Simulation summary

C (Fd-3m), Cr on C's site, charge +1, 1 unpaired electron, no free-carrier scattering, 1e20 defects/cm³ / r²SCAN + T-matrix and Boltzmann transport (remark: this method missed its lab check on dopants that give free carriers; leaves out scattering by the defect's spin or reorientation; rough, as its electronic state depends on the k-points; sensitive to a small gap between the defect's levels) / mean phonon-defect scattering rate (4 THz) 4.1 ns⁻¹ / mean phonon-defect scattering rate (6 THz) 560 ns⁻¹ / mean phonon-defect scattering rate (8 THz) 130 ns⁻¹ / mean phonon-defect scattering rate (12 THz) 130 ns⁻¹ / mean phonon-defect scattering rate (16 THz) 190 ns⁻¹ / mean phonon-defect scattering rate (24 THz) 120 ns⁻¹
trigonal N1 Nb2 (P$\bar{3}$1m, no. 162), F interstitial defect, preferred site, F from HF with H$_2$ evolution / RPBE on rescaled r²SCAN geometries (remark: not checked against measurements) / solution energy (without zero-point energy) 2.66 eV / solution energy (with zero-point energy from r2SCAN) 2.64 eV
the reaction HCOOH* → HCO* + OH* on Rh(111) precovered with 1.9 (Cp) per nm², 1.57 nm² cell / optB88-vdW//rev-vdW-DF2 (remark: not checked against measurements; an adsorbed state may be short-lived) / reaction energy (each species adsorbed separately) -0.14 eV
Nb_3 cluster adsorbed on Ag(111), lowest-energy geometry found, no chemical reaction with the support / PBEsol (remark: the same calculation in r2SCAN+rVV10 missed its lab check; the program warned about an electronic state) / binding energy per atom against free atoms (positive if bound) 5.35 eV
CH$_3$ adsorbed on Si-terminated NbSi$_2$(10$\bar{1}$2) with 13.7 × 10¹⁴ atoms/cm² of predeposited Si, slab area 1.53 × 10⁻¹⁴ cm² per cell / rev-vdW-DF2 (remark: the surface itself rearranges; the layer rearranges into a higher form than its reference, and a lower one may exist; the layer has a lower arrangement that the search missed) / shortest bond from adsorbate C to surface Si 1.90 Å / C-H bond length within the adsorbate 1.10 Å
substitutional Ti at the Ni site 4.3 Å below the Al-terminated NiAl(100) surface / rev-vdW-DF2 / height of Ti above the clean surface's top atoms -4.17 Å / displacement of Ti from the lattice site 0.14 Å / distance from Ti to the nearest Ni 2.63 Å / distance from Ti to the nearest Al 2.63 Å / Bader charge of Ti 0.82 e / largest displacement of a host atom 0.30 Å
Ni_ad on free-standing ML 2H-WS$_2$ at 4% tensile biaxial strain / HSE06 (remark: such values missed their lab check) / transition level above valence band (+1/0) 0.53 eV / transition level below conduction band (+1/0) 0.85 eV / transition level relative to the vacuum level (+1/0) -5.35 eV
Ir(111)/w-Al$_{0.67}$Sc$_{0.33}$N(0001)/Ir(111) capacitor in short circuit, 8 cation planes thick, ordered alloy with zigzag chains of the rarer cation, fcc Ir strained to fit the film, abrupt single-domain model, polarized from bottom to top, with one N vacancy in the outermost layer at the top interface, one per 55 Å², neutral cell, planes counted from the interface that the polarization points away from / r²SCAN+rVV10 (remark: not checked against measurements) / out-of-plane polar cation-anion offset in cation plane 7 0.46 Å / out-of-plane polar cation-anion offset in cation plane 8 0.78 Å